At the EAM (force field) level, Fe4Co3Pt [Cmmm] (+2% uniaxial strain along [010]) shows a mean atomic volume of 11 Å^3/atom.

According to PBEsol, Si3Sn5 [P3m1] (P = 2 GPa) has a DOS near E_F (about ±0.2 eV) of 0.483 states/eV per atom.

At the MACE-MPA-0 (machine-learned potential) level, N5V4Zr [Immm] shows a mean atomic volume of 9 Å^3/atom.

At the MACE-MPA-0 (machine-learned potential) level, Nb3Pd4Si4W [Pm] shows an enthalpy of formation of -0.6 eV/atom.

At the PBEsol level, a free-standing 2D crystal of AsSbSeTe2 shows a calculated VBM–CBM gap of 0.7 eV.

At the PET-MAD-S 1.6 (machine-learned potential) level, PdSe2 [Pbca] (remark: doubtful: it includes the strain energy of another functional's geometry) shows a ΔE relative to the pyrite structure of -0.010 meV atom⁻¹.

At the MACE-MPA-0+D3(BJ) (machine-learned potential) level, Ge3N8Si2Sn [Pm] (+1% (010) biaxial strain) shows an energy difference ΔE with respect to the unstrained lattice of 2.702 meV atom⁻¹ and a mean biaxial stress (tension positive) of 3.422 GPa.

At the PBE level, C3HfSi2 [P3m1] shows a calculated VBM–CBM gap of 1.0 eV.

At the GFN1-xTB (tight binding) level, GeSiSn [Cm] shows a mean atomic volume of 26 Å^3/atom.

At the HSEsol level, Mg4O8SnZr [F-43m] shows a calculated smallest valence-to-conduction band gap at the same k-point of 4.218 eV.

At the r2SCAN level, Nb2O5 [I4/mmm] shows an a-axis length of 5.240 Å, a unit-cell edge length c of 9.599 Å, a theoretical density of 3.350 g/cm3 and a mean nearest-neighbor separation of 1.907 Å. Experiment gives Nb2O5 (phase not stated) a density of 4.46 g/cm³.

According to LDA (VWN), 3R-WS2 [R3m] (+1.2% shear strain between [1-100] and [0001]) has a calculated smallest valence-to-conduction band gap at the same k-point of 1.895 eV. In experiments on unstrained WS2 (3R, R3m), the smallest direct gap is 2.06 eV (77 K, A exciton transition energy, exciton binding not added).